Calculated properties

| crystal | symmetry | system | theory | remark | result |
|---|---|---|---|---|---|
| a free-standing (011) film of 8 cation layers cut from polar orthorhombic (Pca21) HfO2 | - | polar axis c, with 3 × (O added as a peroxide) on each face per 37 Å² cell | one-shot HSE06 on r2SCAN+rVV10 orbitals and geometries | not checked against measurements; the bare film is only metastable | ionization potential change ΔI compared with the bare slab (bulk valence band top to vacuum level, both faces averaged) 2.11 eV |
| tetragonal (P42/nmc) ZrO2 with uncompensated vacancies on 3.12% of the O sites | - | clamped to the polar phase's (001) plane at -2% biaxial strain, in its own lowest orientation, Zr32O62 cell | DFT-PBEsol | the same calculation in r2SCAN+rVV10 missed its lab check | relative energy (polar Pca2_1 film = 0) 6.0 meV per formula unit |
| In vacancy near the interface of Al2O3 on In-terminated InP(001) | - | depth 6.5 Å into InP from interface 1 (top cation-terminated InP(001)/Al2O3 interface), bonded to 4 P | DFT-HSE06 | one site in one model; a metastable level; the defect moves or rebonds away from this site; this method missed its lab check; includes rebonding | ET,vert(-2→-1) − EV(InP) 0.44 eV; Franck-Condon relaxation energy in charge state -1 after the vertical transition from -2 0.53 eV; ΔQ (-1/-2) 16.9 amu^½ Å |
| AsH3 adsorbate on Si(110) with a complete Si–H termination layer | - | coverage 0.80 × 10¹⁴ cm⁻², molecular state | r2SCAN+rVV10 | - | deformation energy of the surface 0.00 eV; molecular deformation energy on adsorption 0.00 eV; interaction energy of the deformed adsorbate and surface -0.14 eV; Ec^nl contribution to E_ads -0.10 eV; ΔZPVE upon adsorption 0.02 eV; maximum harmonic frequency of the adsorbate 2196 cm⁻¹ |
| reaction Hf(CH3)2Cp2(g) + 2 SiH2I2(g) → HfSi(s) + 2 CpH(g) + SiI4(g) + 1/2 C2H4(g) + H2(g) + CH4(g) | - | - | RPBE//rev-vdW-DF2 | this method missed its lab check, putting depositions too far uphill | electronic energy change of the reaction, ΔE 0.10 eV; reaction free energy at 200 °C with each gas at 1 bar -1.28 eV; reaction free energy at 300 °C with each gas at 1 bar -1.58 eV; reaction free energy at 400 °C with each gas at 1 bar -1.86 eV |
| CCCC(CF2)O adsorbed on Al/Cu-terminated η2-CuAl(001) (axes b < c < a) | - | - | r2SCAN+rVV10//rev-vdW-DF2 | the same calculation in rev-vdW-DF2 missed its lab check | E_f (vs. CH4(g), H2O(g), HF(g), H2(g)) 9.57 eV |
| reaction Zr(CH3O)(MeCp)2(CH3)* → Zr(CH3O)(MeCp)2(CH2)* + H* on Al-terminated D023-ZrAl3(110) | - | - | rev-vdW-DF2 | this method puts whole depositions too far uphill | ΔEr (each adsorbed species calculated separately) -0.68 eV |
| Co | P63/mmc | in tension along [2-1-10], other stresses relaxed | DFT-PBEsol | - | transverse strain ε_[0001] under an applied tensile strain of 8.8% -1.6 %; transverse strain ε_[0001] under an applied tensile strain of 10% -2.0 % |
| reaction Ru(acac)2(CO)2* → Ru(CH3C(O)CHC(CH2)O)(acac)(CO)2* + H* on Al/Ru-terminated RuAl(110) | - | acac: acetylacetonate | RPBE//rev-vdW-DF2 | - | energy of the activated complex relative to the reactant in the gas phase 0.31 eV |
| bare Ta(110) surface | - | C atom (bonded to 3 H and C) of intact adsorbed EtSH, adsorbate coverage of 0.81 per nm² | r2SCAN ΔSCF on r2SCAN+rVV10 geometries | not checked against measurements; at best metastable, as a reacted form is lower; a charge-transfer final state, so the main line may lie higher | core-level C 1s binding-energy shift (relative to C bonded to 3 H and C in gaseous EtSH, after adding the adsorbate-free surface's work function) -0.84 eV; final-state (screening) part of the C 1s shift (relative to C bonded to 3 H and C in gaseous EtSH, after adding the adsorbate-free surface's work function) -1.97 eV |
| elementary step AlHCl* → AlCl* + H* on the Al/Cu-terminated θ-CuAl2(101) surface | - | - | optB88-vdW//rev-vdW-DF2 | this method puts whole depositions too far uphill | ΔEr (each adsorbed species calculated separately) -0.10 eV |
| cubic zinc-blende AlN with 12.5% of the cations substituted by Be and 12.5% by Sn | - | relaxed lattice parameters and positions (zero stress), one Al36Be6Sn6N48 SQS, no configurational averaging | DFT-r2SCAN | not checked against measurements | a lattice parameter 4.398 Å |
| La/Mo-codoped ZrO2 in the antipolar Pbca phase, 12.5 cation% La and 6.25 cation% Mo | - | relaxed lattice parameters and positions (zero stress), one Zr26La4Mo2O64 SQS, no configurational averaging | r2SCAN+rVV10 | - | volume per cation site 35.08 Å^3 |
| Cr(CO)4(OH2) + CO dissociation channel of the isolated Cr(CO)5(OH2) molecule | - | - | r2SCAN-D4//ωB97X-D3(BJ) | not checked against measurements | BDE(0 K) 1.59 eV |
| monoclinic ZrO2 | P2_1/c | fluorine–strontium complex (F_O–Sr_Zr), charge 0, spin 1/2, on the O site with 3 Zr at a mean 2.09 Å, about C1 symmetry, nucleus: O with 2 Zr at 2.05 to 2.12 Å, 1 O at 2.09 Å and 1 Sr at 2.38 Å, with the most spin | DFT-HSE06 | this charge is never the stable one | smallest-magnitude principal value of the ¹⁷O hyperfine tensor 34.1 MHz; intermediate-magnitude principal value of the ¹⁷O hyperfine tensor 35.7 MHz; ¹⁷O principal hyperfine coupling constant (largest in magnitude) -236 MHz; core-polarisation term of the isotropic ¹⁷O HFCC 77.9 MHz |
| α-cristobalite SiO2(101) surface with 4.9 single silanol groups per nm² | - | band of the bend of CH bonded to two C and Hf (mixed with the Si-O stretch of OH bonded to Si; the 4th highest in wavenumber of 5 such; 5 modes per cell) at the reacting site after the step O-Hf(C5H5)2Cl* + H2O → O-Hf(C5H5)2(OH)* + HCl (earlier: HfCp2Cl2 binds at O-H and loses Cl as HCl), supercell cross-section 1.6 nm² | rev-vdW-DF2 | not checked against measurements; the product may have lower forms | IR intensity per cell with the field normal to the surface 32 km/mol |
| GaP | - | substitutional osmium on the gallium site, spin-polarized, total moment 2 μB at charge state -1 and 3 μB at charge state -2 | DFT-HSE06 | the spin is unsure; such values missed their lab check | Franck–Condon relaxation energy in charge state -1 after a vertical transition from charge state -2 0.16 eV; electron–phonon coupling strength (Huang–Rhys factor) in charge state -1, from the geometry of charge state -2 8.2; effective phonon energy ħΩ in charge state -1, along the -1/-2 configuration coordinate 18 meV; Franck–Condon relaxation energy in charge state -2 after a vertical transition from charge state -1 0.15 eV; electron–phonon coupling strength (Huang–Rhys factor) in charge state -2, from the geometry of charge state -1 7.8; effective phonon energy ħΩ in charge state -2, along the -1/-2 configuration coordinate 17 meV |
| hydrogen-terminated germanium (111) with one Ge-H bond per top-layer atom | - | etch step (*Ge)GeHCl2 + HF(g) + H2O(g) → *GeH + GeHCl2F(g) + H2O(g) (HF breaking the last Ge-Ge back bond, with H2O as the proton's relay), supercell cross-section 1.25 nm² | transition-state theory on RPBE//r2SCAN+rVV10 | r2SCAN+rVV10 missed its lab check on barriers; a lower path may exist; this method's largest rise lies between other states | log10(k/s⁻¹) for barrier crossing from the adsorbed state at 25 °C -19.4; log10(k/s⁻¹) for barrier crossing from the adsorbed state at 250 °C -6.3 |
| a-InGaO (In:Ga = 3:1) | - | O atom (bonded to 4 In; 2.93 Å from the defect) at an O vacancy holding one H (charge +1; as H on metal; the missing O was bonded to 4 In; nearest metals In at 2.2 Å, In at 2.3 Å, In at 2.3 Å, In at 2.4 Å and In at 3.6 Å) | DFT-r2SCAN | not checked against measurements; a learned potential made the glass; without the cell's charged background, about 0.2 eV higher per unit of positive charge; with the core hole its sign may differ | O 1s XPS binding energy shift (initial-state approximation) referenced to the mean of all O sites in the defect-free film 0.23 eV; O 1s BE shift (initial state only, same atom, defective minus pristine) 0.09 eV |
| gas-phase dissociative electron attachment e⁻ + 4-MeOC6H4NH2 → C7H7O⁻ (SMILES COc1cc[c]cc1) + NH2 | - | parent molecule: 4-methoxyaniline | CCSD(T)//ωB97X-D3(BJ) | not checked against measurements | thermochemical threshold Eth(0 K) 3.25 eV |
| substitutional H on an O site in a-In2O3 (150-atom supercells) | - | Fermi energy set to the CBM, with respect to ½O2 and ½H2 | HSE06 (relaxed in HSE06) | a learned potential made the glass; not checked against measurements; some of its traps are shallow in r2SCAN, and may ionise in a larger cell | site-to-site variation (standard deviation) of ΔHf for the defect with charge -1 0.91 eV |
| Ru | P6_3/mmc | substitutional Ti-P pair (both on Ru sites), cell with 96 lattice sites, actual separation 2.78 Å, nominal site separation 2.71 Å, 4 mutual host neighbours | DFT-r2SCAN | this method missed its lab check on indium's pairs in Cu and Ag; the interaction reaches far, so further shells and periodic images may matter | pair binding energy (positive when binding is favorable) 0.114 eV |
| AlV2C | P6_3/mmc | substitutional iron on the carbon site | RPBE on r2SCAN geometries | not checked against measurements | solution energy of Fe relative to bulk Fe and diamond 4.42 eV |
| aqueous conversion of [Al(C9H6NO)(H2O)4]²⁺ (octahedral, singlet, ligand bound by 1 phenolic O and 1 ring N) to [Al(C9H7NO)(OH)(H2O)4]²⁺ (octahedral, singlet, ligand bound by 1 phenolic O, protonated at ring N) | - | balanced by liquid water; ligand, in any protonation state: 8-hydroxyquinolinate | LC-ωPBE-D3(BJ)/SMD//B3LYP-D4 with no outer waters | not checked against measurements | standard free energy change ΔG° at 25 °C 13.4 kJ mol⁻¹ |